DFT results

## β-Ga2O3 (space group C2/m), Mg migration by the vacancy mechanism, path: the lowest for long-range travel along one line, on Ga's site, paired with a vacancy of Ga, charge -4
r2SCAN meta-GGA results
remark: the pair may not be bound; not checked against measurements
migration barrier: 2.00 eV

## TiN(001)/m-HfO<sub>2</sub>(010)/TiN(001) stack with 3.7 extra O atoms per nm², Ti atom (bonded to 5 N at 2.00 to 2.12 Å and 1 O at 2.18 Å; bonded to the added O; 2.1 Å into the electrode from the electrode's outer plane) at O on N's site (4.2 Å into the electrode from the electrode's outer plane) in a stack
LAK ΔSCF on r²SCAN geometries results
remark: atoms' shifts narrowly missed their lab check; one small model of the interface
core-level Ti 2p binding-energy shift (relative to the same atom without the defect): -0.03 eV

## hexagonal lanthanum oxide (space group P-3m1), Zn<sub>La</sub>-V<sub>La</sub>, in the lowest-energy configuration along its migration path
r2SCAN meta-GGA results
remark: the pair may not be bound; a rival form or path lies close; not checked against measurements
lowest principal value of the elastic dipole (positive if it expands the crystal) (charge -4, Fermi level at the valence band top): -1.3 eV
middle principal value of the elastic dipole (positive if it expands the crystal) (charge -4, Fermi level at the valence band top): 3.4 eV
highest principal value of the elastic dipole (positive if it expands the crystal) (charge -4, Fermi level at the valence band top): 5.9 eV

## tetragonal zirconium silicate (space group I4<sub>1</sub>/amd), Y<sub>Zr</sub>
HSE06 hybrid DFT results
distance from the Y atom to its nearest neighbour, O (charge +1): 2.14 Å
displacement of the Y atom from the lattice site (charge +1): 0.21 Å
distance from the Y atom to its nearest neighbour, O (charge -1): 2.23 Å
displacement of the Y atom from the lattice site (charge -1): 0.00 Å

## rhombohedral indium gallium zinc oxide (space group R3m), As<sub>Ga</sub>, ordered model, charge q = 0
GGA-PBEsol results
distance from As to O (the 5th nearest O): 2.05 Å
stretching force constant between As and O (the 5th nearest O): 1.4 eV/Å²

## cubic silicon (space group Fd-3m), Si knock-on, primary knock-on atom with 4 bonds to Si, given 35.7 eV of kinetic energy along [-1 -0.52 -0.09], 43° from head-on with a bonded neighbor, aimed 1.2 Å wide of the Si atom 3.7 Å ahead, one 144-atom simulation at 0 K
r²SCAN molecular dynamics results
kinetic energy of the struck atom (at 3.62 fs): 33.68 eV
kinetic energy of the struck atom (at 5.11 fs): 31.93 eV
kinetic energy of the struck atom (at 7.42 fs): 29.11 eV
kinetic energy of the struck atom (at 11.48 fs): 26.94 eV
kinetic energy of the struck atom (at 16.51 fs): 24.43 eV
kinetic energy of the struck atom (at 24.59 fs): 6.74 eV

## Mo (space group Im-3m), in uniaxial strain normal to (100), lateral lattice held
r2SCAN meta-GGA results
remark: past the first instability in r2SCAN
volume change (at 12% tensile strain): 12.0 %
volume change (at 15% tensile strain): 15.0 %
volume change (at 18% tensile strain): 18.0 %
volume change (at 21% tensile strain): 21.0 %
volume change (at 24% tensile strain): 24.0 %
volume change (at 27% tensile strain): 27.0 %

## bare TiN(100) slab, reaction [C4H9S]* + HfCl4 → Cl* + [C4H9S]HfCl3 at a full inhibitor layer of butanethiol (bound by BuSH → C4H9S* + ½ H2; 5.6 per nm²), cell footprint 1.78 nm²
rev-vdW-DF2//r²SCAN+rVV10 results
remark: not checked against measurements; in the adsorbed product the ligand only bridges to the surface; other bonds change too; the reference layer relaxed to a lower form
reaction energy (from the separated reactants to the adsorbed products): 0.66 eV